Calculated properties

1. La₃GaO in Pm3̄m, No. 221: PBEsol fully quasi-harmonic average linear thermal expansivity at room temperature using the PBEsol functional 10.8 ppm/°C, PBEsol share of the thermal expansion from γ > 0 modes offset by γ < 0 modes at room temperature 0.0 %, absolute value of the thermal pressure coefficient at room temperature (PBEsol) 2.27 MPa/K